Calculations on a random alloy of Ni3Si0.75Ge0.25 (Pm-3m) with r2SCAN yield a mean nearest neighbour distances (Ni–Si) of 2.45 Å and a mean nearest neighbour distances (Ni–Ge) of 2.48 Å.
With r2SCAN, we obtain for a substitutionally disordered alloy of Co<sub>21</sub>Ga<sub>1.5</sub>Ti<sub>0.5</sub>B<sub>6</sub> (#225) a mean nearest neighbour distances (Co–Ga) of 2.37 Å and a mean nearest neighbour distances (Co–Ti) of 2.38 Å.